Simulation summary

silicon(IV) sulfide (SiS$_2$), (110)-oriented film, ~10 Å thick by r²SCAN → electron affinity (EA) 4.26 eV
diamond-cubic germanium (No. 227), (0 0 1)-oriented surface, 4.3 Å thick hydrogen-passivated film by LDA → electron affinity (EA) 3.39 eV
Ta2AsP, (11-20) film, about 10 Å thick, with Bi for the outermost As by vdW-DF-cx → electron affinity (EA) 4.07 eV
AlB$_3$N$_4$, atomically thin sheet by r2SCAN+D4 → electron affinity (EA) 1.18 eV